Computed values

formula & symmetry & case & theory & remark & result \\
\hline
Sb4S2SeTe3 & Cm & 2D sheet, 2 ML & mTASK & - & directionally averaged hole effective mass (harmonic mean) 1.109 m₀ \\
Mg9La16Y2 & Cm & far pair & DFT-HSE06 & - & density of states N(E) averaged over approximately EF ± 0.4 eV 0.957 states/eV per atom \\
NbWMo2Se8 & Cm & - & HSE12s & - & density of states N(E) averaged over approximately EF ± 0.4 eV 0.247 states/eV per atom \\
MnPdP & P4/nmm & (100) face, 5.4-Å-thick slab & HSE12s & - & E_vac − EF 4.4 eV \\
Mn5Fe7Pd2Ni2 & Pm & neutral Mn-on-Pd antisite (next to 10 Fe and 2 Mn), 32-atom cell, from the pure elements & DFT-r2SCAN & doubtful: it includes the strain energy of another functional's geometry & ΔEf 0.3 eV \\
Zr4NiGe & I422 & Sn_Ge, 1-in-4 replacement & DFT-r2SCAN & - & density of states N(E) averaged over approximately EF ± 0.4 eV 1.082 states/eV per atom \\
Sc4TiN4 & I4/m & (100) surface, 10.4 Å film & DFT-HSE06 & doubtful: it includes the strain energy of another functional's geometry & surface energy σ 1.9 J/m2 \\
Pt3TeS2Se3 & Cm & sheet, 1 layer & HSE12 & - & calculated band gap 2.1 eV \\